DFT results

Task: estimate the strained cells' stresses (r2SCAN+rVV10) result for CdI2-type silicon disulfide (temperature: 300, bands: hse06, carriers: holes, doping: 19).
Answer: input longitudinal modulus for the AMSET calculation 89 GPa

Q: What does strained cells' stresses (r2SCAN) give for CdGeN₂ (cadmium germanium nitride) (Pna2₁, #33)?
A: The input longitudinal modulus for the AMSET calculation is 263 GPa.

Task: estimate the strained cells' stresses (r2SCAN) result for Zn₂GeS₄ (I-42m, #121).
Answer: input longitudinal modulus for the AMSET calculation 84 GPa

Q: What does strained cells' stresses (r2SCAN) give for Mg₃CdS₄ (P-43m, #215)?
A: The input longitudinal modulus for the AMSET calculation is 88 GPa.